Calculated properties

monoclinic HfO2, Al substitutional on Hf, charge 0, spin 1/2, about C1 symmetry, nucleus: O with 3 Hf at 2.03 to 2.16 Å, 2.94 Å from the atom with the most spin / DD-PBE0 on HSE06 geometries (remark: a lower, rearranged state exists) / isotropic part of the ¹⁷O hyperfine tensor: -3.59 MHz / b(¹⁷O) in A∥ = a + 2b: -4.34 MHz / C_Q(¹⁷O): -0.98 MHz / local spin population from Voronoi analysis: 0.024 electrons
alpha-quartz SiO2 (P3221), B on Si's site next to C on Si's site, charge 0, spin 1/2, about C1 symmetry, nucleus: O with 2 Si at 1.60 to 1.62 Å, 2.55 Å from the atom with the most spin / PBEsol on HSE06 geometries / isotropic part of the ¹⁷O hyperfine tensor: -16.9 MHz / b(¹⁷O) in A∥ = a + 2b: -8.27 MHz / C_Q(¹⁷O): -4.75 MHz / local spin population from Voronoi analysis: 0.049 electrons
alpha-Al2O3, interstitial O adjacent to interstitial O, charge +2, spin 1, about C1 symmetry, nucleus: O with 3 Al at 1.86 to 2.16 Å and 1 O at 2.07 Å, with the most spin / r2SCAN on HSE06 geometries (remark: in a test radical the isotropic part was over 25% off the all-electron value) / isotropic part of the ¹⁷O hyperfine tensor: -42.0 MHz / b(¹⁷O) in A∥ = a + 2b: -47.3 MHz